rhombohedral ordered Sn0.6Ge0.2Si0.2 (R3m), (0001) plane strained biaxially by -3%; GGA-PBE (remark: doubtful); total energy per atom referenced to zero strain 18.09 meV per atom